First-principles data

| compound | symmetry | case | theory | remark | principal ¹³C hyperfine coupling constant of smallest magnitude [MHz] | middle principal component of the carbon-13 HFC tensor (ordered by magnitude) [MHz] | largest-magnitude principal component of the carbon-13 HFC tensor [MHz] | core polarisation term of the ¹³C isotropic HFCC [MHz] |
|---|---|---|---|---|---|---|---|---|
| C | Fd-3m | Mg on C's site next to a vacancy of C, charge +1, spin 3/2, about C2h symmetry, nucleus: C with 3 C at 1.48 to 1.52 Å and 1 Mg at 2.10 Å, 2.79 Å from the atom with the most spin, mean of 4 alike | HSE06 | a state with opposed spins is lower; the ground state is unsure | 20.0 | 20.3 | 54.0 | -12.7 |